Simulation summary

Formula  Space group  Case  Method  Remark  Result
Cd₂GeP₄  Pnma  electron transport  r2SCAN + spin-orbit coupling  The undoped crystal's own electrons and holes change the coefficient by 10 μV/K or more up to 10¹⁸ per cm³ at 900 K, and the second set's often at heavier doping and lower temperature too. Those values hang on the gap, and on giving electrons and holes the same relaxation time. r2SCAN usually makes a gap too narrow. HSE06 gives these bands a gap of 1.26 eV  thermopower S with 1e+18 carriers/cm³ at room temperature -495 μV K⁻¹; thermopower S with 1e+19 carriers/cm³ at room temperature -303 μV K⁻¹; thermopower S with 1e+20 carriers/cm³ at room temperature -138 μV K⁻¹; thermopower S with 1e+21 carriers/cm³ at room temperature -24 μV K⁻¹
MoSi2-type OsAl₂  -  electron transport  HSE06 + spin-orbit coupling  -  thermopower S with 1e+18 carriers/cm³ at room temperature -566 μV K⁻¹; thermopower S with 1e+19 carriers/cm³ at room temperature -370 μV K⁻¹; thermopower S with 1e+20 carriers/cm³ at room temperature -189 μV K⁻¹; thermopower S with 1e+21 carriers/cm³ at room temperature -85 μV K⁻¹
La₂Zr₂O₇  Fd-3m  electron transport  HSE06 + spin-orbit coupling  -  thermopower S with 1e+18 carriers/cm³ at room temperature -477 μV K⁻¹; thermopower S with 1e+19 carriers/cm³ at room temperature -282 μV K⁻¹; thermopower S with 1e+20 carriers/cm³ at room temperature -114 μV K⁻¹; thermopower S with 1e+21 carriers/cm³ at room temperature -31 μV K⁻¹
BaCa₂As₂  P-3m1  p-type carriers  r2SCAN + spin-orbit coupling  -  thermopower S with 1e+18 carriers/cm³ at room temperature 669 μV K⁻¹; thermopower S with 1e+19 carriers/cm³ at room temperature 473 μV K⁻¹; thermopower S with 1e+20 carriers/cm³ at room temperature 291 μV K⁻¹; thermopower S with 1e+21 carriers/cm³ at room temperature 155 μV K⁻¹
PbFCl-type LaSF  -  p-type carriers  r2SCAN + spin-orbit coupling  -  thermopower S with 1e+18 carriers/cm³ at room temperature 574 μV K⁻¹; thermopower S with 1e+19 carriers/cm³ at room temperature 378 μV K⁻¹; thermopower S with 1e+20 carriers/cm³ at room temperature 197 μV K⁻¹; thermopower S with 1e+21 carriers/cm³ at room temperature 80 μV K⁻¹
TiRuIrGa  F-43m  electron transport  HSE06 + spin-orbit coupling  -  thermopower S with 1e+18 carriers/cm³ at room temperature -683 μV K⁻¹; thermopower S with 1e+19 carriers/cm³ at room temperature -485 μV K⁻¹; thermopower S with 1e+20 carriers/cm³ at room temperature -288 μV K⁻¹; thermopower S with 1e+21 carriers/cm³ at room temperature -102 μV K⁻¹
MgSnTe₂  R-3m  electron transport  HSE06 + spin-orbit coupling  -  thermopower S with 1e+18 carriers/cm³ at room temperature -80 μV K⁻¹; thermopower S with 1e+19 carriers/cm³ at room temperature -122 μV K⁻¹; thermopower S with 1e+20 carriers/cm³ at room temperature -102 μV K⁻¹; thermopower S with 1e+21 carriers/cm³ at room temperature -32 μV K⁻¹
MoO2Br2  Cc  electrons  r2SCAN + spin-orbit coupling  -  thermopower S with 1e+18 carriers/cm³ at room temperature -581 μV K⁻¹; thermopower S with 1e+19 carriers/cm³ at room temperature -382 μV K⁻¹; thermopower S with 1e+20 carriers/cm³ at room temperature -184 μV K⁻¹; thermopower S with 1e+21 carriers/cm³ at room temperature -44 μV K⁻¹
LiHoGe  P-62m  electron transport  hybrid DFT (HSE06)  -  thermopower S with 1e+18 carriers/cm³ at room temperature -32 μV K⁻¹; thermopower S with 1e+19 carriers/cm³ at room temperature -33 μV K⁻¹; thermopower S with 1e+20 carriers/cm³ at room temperature -37 μV K⁻¹; thermopower S with 1e+21 carriers/cm³ at room temperature -11 μV K⁻¹
Sr₃Se₂S  Immm  p-type carriers  HSE06 + spin-orbit coupling  -  thermopower S with 1e+18 carriers/cm³ at room temperature 486 μV K⁻¹; thermopower S with 1e+19 carriers/cm³ at room temperature 295 μV K⁻¹; thermopower S with 1e+20 carriers/cm³ at room temperature 135 μV K⁻¹; thermopower S with 1e+21 carriers/cm³ at room temperature 41 μV K⁻¹
alpha-Sn₂P₂O₇  -  electron transport  HSE06 + spin-orbit coupling  -  thermopower S with 1e+18 carriers/cm³ at room temperature -534 μV K⁻¹; thermopower S with 1e+19 carriers/cm³ at room temperature -337 μV K⁻¹; thermopower S with 1e+20 carriers/cm³ at room temperature -157 μV K⁻¹; thermopower S with 1e+21 carriers/cm³ at room temperature -50 μV K⁻¹
BaTiGe₂O₇  C2  electron transport  HSE06 + spin-orbit coupling  The electrons are so heavy that they may hop rather than move in bands, which the calculation assumes  thermopower S with 1e+18 carriers/cm³ at room temperature -760 μV K⁻¹; thermopower S with 1e+19 carriers/cm³ at room temperature -561 μV K⁻¹; thermopower S with 1e+20 carriers/cm³ at room temperature -363 μV K⁻¹; thermopower S with 1e+21 carriers/cm³ at room temperature -168 μV K⁻¹
α-quartz GeO₂  P3₁21  p-type carriers  HSE06 + spin-orbit coupling  The holes are so heavy that they may hop rather than move in bands, which the calculation assumes  thermopower S with 1e+18 carriers/cm³ at room temperature 838 μV K⁻¹; thermopower S with 1e+19 carriers/cm³ at room temperature 639 μV K⁻¹; thermopower S with 1e+20 carriers/cm³ at room temperature 441 μV K⁻¹; thermopower S with 1e+21 carriers/cm³ at room temperature 241 μV K⁻¹
La2SiO4(CO3)  P-1  electrons  r2SCAN + spin-orbit coupling  The electrons are so heavy that they may hop rather than move in bands, which the calculation assumes  thermopower S with 1e+18 carriers/cm³ at room temperature -743 μV K⁻¹; thermopower S with 1e+19 carriers/cm³ at room temperature -545 μV K⁻¹; thermopower S with 1e+20 carriers/cm³ at room temperature -346 μV K⁻¹; thermopower S with 1e+21 carriers/cm³ at room temperature -147 μV K⁻¹
Ca₂Sn₃O₈  C2/m  electron transport  HSE06 + spin-orbit coupling  -  thermopower S with 1e+18 carriers/cm³ at room temperature -367 μV K⁻¹; thermopower S with 1e+19 carriers/cm³ at room temperature -180 μV K⁻¹; thermopower S with 1e+20 carriers/cm³ at room temperature -53 μV K⁻¹
Li₂SnS₃  C2/c  electron transport  HSE06 + spin-orbit coupling  -  thermopower S with 1e+18 carriers/cm³ at room temperature -509 μV K⁻¹; thermopower S with 1e+19 carriers/cm³ at room temperature -314 μV K⁻¹; thermopower S with 1e+20 carriers/cm³ at room temperature -147 μV K⁻¹; thermopower S with 1e+21 carriers/cm³ at room temperature -59 μV K⁻¹
LaYZr₂O₇  Imma  p-type carriers  HSE06 + spin-orbit coupling  -  thermopower S with 1e+18 carriers/cm³ at room temperature 713 μV K⁻¹; thermopower S with 1e+19 carriers/cm³ at room temperature 515 μV K⁻¹; thermopower S with 1e+20 carriers/cm³ at room temperature 322 μV K⁻¹; thermopower S with 1e+21 carriers/cm³ at room temperature 146 μV K⁻¹
Pd₅InP  P4/mmm  p-type carriers  r2SCAN + spin-orbit coupling  The undoped crystal's own electrons and holes change the coefficient by 10 μV/K or more up to 10²¹ per cm³ at 300 K, up to 10²¹ at 600 K and up to 10²¹ at 900 K, and the second set's often at heavier doping and lower temperature too. Those values, of which some even have their sign reversed, hang on the overlap, and on giving electrons and holes the same relaxation time. r2SCAN can close a real gap  thermopower S with 1e+18 carriers/cm³ at room temperature -1 μV K⁻¹; thermopower S with 1e+19 carriers/cm³ at room temperature -1 μV K⁻¹; thermopower S with 1e+20 carriers/cm³ at room temperature -1 μV K⁻¹; thermopower S with 1e+21 carriers/cm³ at room temperature -1 μV K⁻¹
InAlN2  I-42d  electrons  HSE06 + spin-orbit coupling  -  thermopower S with 1e+18 carriers/cm³ at room temperature -301 μV K⁻¹; thermopower S with 1e+19 carriers/cm³ at room temperature -126 μV K⁻¹; thermopower S with 1e+20 carriers/cm³ at room temperature -34 μV K⁻¹
AgHg₂InSe₄  Cm  p-type carriers  r2SCAN + spin-orbit coupling  The undoped crystal's own electrons and holes change the coefficient by 10 μV/K or more up to 10¹⁹ per cm³ at 300 K, up to 10²⁰ at 600 K and up to 10²⁰ at 900 K, and the second set's often at heavier doping and lower temperature too. Those values, of which some even have their sign reversed, hang on the gap, and on giving electrons and holes the same relaxation time. r2SCAN usually makes a gap too narrow. HSE06 gives these bands a gap of 0.23 eV  thermopower S with 1e+18 carriers/cm³ at room temperature -16 μV K⁻¹; thermopower S with 1e+19 carriers/cm³ at room temperature 110 μV K⁻¹; thermopower S with 1e+20 carriers/cm³ at room temperature 114 μV K⁻¹; thermopower S with 1e+21 carriers/cm³ at room temperature 34 μV K⁻¹
MgNi3B2  P6422  electrons  r2SCAN + spin-orbit coupling  The undoped crystal's own electrons and holes change the coefficient by 10 μV/K or more up to 10²¹ per cm³ at 300 K, up to 10²¹ at 600 K and up to 10²¹ at 900 K, and the second set's often at heavier doping and lower temperature too. Those values, of which some even have their sign reversed, hang on the overlap, and on giving electrons and holes the same relaxation time. r2SCAN can close a real gap  thermopower S with 1e+18 carriers/cm³ at room temperature 28 μV K⁻¹; thermopower S with 1e+19 carriers/cm³ at room temperature 28 μV K⁻¹; thermopower S with 1e+20 carriers/cm³ at room temperature 26 μV K⁻¹; thermopower S with 1e+21 carriers/cm³ at room temperature -1 μV K⁻¹
beta-HfMo2O8  C2/c  holes  HSE06 + spin-orbit coupling  -  thermopower S with 1e+18 carriers/cm³ at room temperature 726 μV K⁻¹; thermopower S with 1e+19 carriers/cm³ at room temperature 528 μV K⁻¹; thermopower S with 1e+20 carriers/cm³ at room temperature 332 μV K⁻¹; thermopower S with 1e+21 carriers/cm³ at room temperature 152 μV K⁻¹
BiSiTe₃  P-31m  p-type carriers  HSE06 + spin-orbit coupling  -  thermopower S with 1e+18 carriers/cm³ at room temperature 341 μV K⁻¹; thermopower S with 1e+19 carriers/cm³ at room temperature 180 μV K⁻¹; thermopower S with 1e+20 carriers/cm³ at room temperature 98 μV K⁻¹; thermopower S with 1e+21 carriers/cm³ at room temperature 44 μV K⁻¹
SrYGa₃O₇  Cmm2  electron transport  r2SCAN + spin-orbit coupling  -  thermopower S with 1e+18 carriers/cm³ at room temperature -374 μV K⁻¹; thermopower S with 1e+19 carriers/cm³ at room temperature -186 μV K⁻¹; thermopower S with 1e+20 carriers/cm³ at room temperature -56 μV K⁻¹